Simulation summary

When Ni (Fm-3m) is measured, the C12 is 147.3 GPa (cubic, single crystal, 298 K), the C44 is 122 GPa (single crystal, 298 K, zero magnetic field) and the ordered moment is 0.6 μB (fcc, for Ni, 0 K, neutron diffraction).
Q: What does GGA-PBEsol give for fcc Ni?
A: The elastic constant C12 is 183.3 GPa, the elastic constant C44 is 146.5 GPa and the largest spin moment on one atom is 0.591 μB.

Task: estimate the SevenNet-l3i5 (machine-learned potential) result for WGeSi (I4mm, tetragonal) ((001) biaxial strain, ε = +1.5%).
Answer: energy relative to the unstrained cell 9.570 meV/atom and mean in-plane stress, positive in tension 6.801 GPa